Simulation summary

Within HSE06, CuSnBi (space group I4mm) (remark: doubtful: it includes the strain energy of another functional's geometry) is found to have a formation energy of 0.15 eV/atom.